According to r2SCAN+D3(BJ), the point defect In<sub>Mo</sub> (next to 2 Mo, 5 Se and 1 Te) in monoclinic Mo<sub>2</sub>Se<sub>3</sub>Te (Pm, no. 6) (substitution level 1/8) has a lattice constant a of 6.221 Å, a lattice constant b of 3.495 Å, a lattice constant c of 6.234 Å, a mean distance from the doped site to its 8 nearest neighbours of 2.980 Å and a change in volume per atom of 1.173 %.

At the r²SCAN level, the (11-20) face of trigonal IrCo<sub>4</sub>Pt intermetallic (P-3m1, no. 164) (7.8 Å thick) shows a density of states within about 0.2 eV of the Fermi level of 0.810 states/eV per atom, a spin polarisation near the Fermi level of -59.31 % and a largest spin moment on one atom of 2.150 μB.

According to HISS, the (11-20) face of hexagonal ZnMoN<sub>2</sub> (zinc molybdenum nitride) (P6<sub>3</sub>/mmc, no. 194) (5.8 Å thick) (remark: doubtful: it includes the strain energy of another functional's geometry) has a surface energy of 2.75 J/m².

At the rVV10 level, the point defect Cr<sub>S</sub> (site 2 of 3) in monoclinic HfS<sub>3</sub> (hafnium sulfide) (P2<sub>1</sub>/m, no. 11) (substitution level 1/24) (remark: doubtful: the moment doesn't fit the electron count, so bands are partly filled on this k-mesh) shows a net spin moment of the cell of 4.445 μB and a largest spin moment on one atom of 3.285 μB.